DFT results

1. Pb5Ge11 [P3m1, no. 156], on the lattice of Sn5Ge11: r2SCAN density of states within about 0.4 eV of the Fermi level 0.159 states/eV per atom